Crystal	Symmetry	Theory	Electronic DOS at the Fermi energy [per eV per atom]
Fe2Pd9Cu	P4/mmm	r2SCAN	0.77